| Crystal | Symmetry | Case | Method | Remark | Result | measured |
|---|---|---|---|---|---|---|
| CsErZnTe$_3$ | No. 63 | - | HSE | 4f levels left out | calculated lowest direct bandgap 2.14 eV | band gap 2.12 eV (orthorhombic, approximate) |
| L21 ScPd$_2$In | - | - | r²SCAN | - | average volume per atom 17.4 Å3/atom | - |
| Li$_2$CdI$_4$ | No. 62 | (101) face | r2SCAN+rVV10 | - | E$_{surf}$ 0.22 J/m^2 | - |
| Mg$_2$CdSe$_3$ | No. 36 | - | r2SCANh | - | average volume per atom 27.0 Å3/atom | - |
| LuCoO3 perovskite | Pnma | gap: G0W0, wavelength: 365, period: 100, width: 30, height: 150 | Meep, on r2SCAN with the gap of G0W0@r2SCAN | - | wire-grid polarisation extinction ratio for 365 nm light 10.6 dB; transmittance of the wire-grid polariser at a wavelength of 365 nm 75 % | - |
| SrBiMn2O6 | I4mm | - | r2SCAN, for the best-conducting or the mean polarisation | above a zero of ε1 at 1.27 eV that is too damped to count | ħω_p of the lowest plasmon (most conductive polarisation or polarisation average) 10.69 eV | - |
| La2InSi2 | Pbam | - | r2SCAN+rVV10 | - | total magnetic moment per atom 0.00 μ_B/atom | - |
| BaIrGe$_3$ | No. 107 | - | r²SCAN | - | shear modulus μ 48 GPa; Young modulus 122 GPa | - |
| Mg$_2$GaSbN$_4$ | No. 31 | - | HSE | - | calculated lowest direct bandgap 2.70 eV; ρ$_{calc}$ 4.81 g/cm3; energy above the lowest-energy combination of other phases 30 meV atom⁻¹ | - |
| La$_3$AgO | No. 63 | - | r2SCAN+rVV10 | - | shear modulus μ 19 GPa; Young modulus 53 GPa | - |
| W5N6 | P63/mcm | (11-21) surface | r²SCAN | - | work function Φ 4.52 eV | - |
| La$_2$N$_2$S | No. 15 | - | HSE | - | calculated lowest direct bandgap 1.37 eV | - |
| Sr$_7$W$_4$O$_{19}$ | No. 12 | (401) face | r2SCAN+rVV10 | - | E$_{surf}$ 0.94 J/m^2 | - |
| CdInSbTe | No. 160 | - | HSE06+D3 | - | calculated lowest direct bandgap 1.00 eV; calculated fundamental gap including spin–orbit effects 0.74 eV; ρ$_{calc}$ 5.91 g/cm3; energy above the lowest-energy combination of other phases 21 meV atom⁻¹ | - |
| In$_3$O$_4$ | No. 227 | - | r²SCAN | - | E$_f$ -1.65 eV per atom | - |
| Y2PdSb2 | P63mc | - | r2SCAN+rVV10 | - | bulk elastic modulus 82 GPa | - |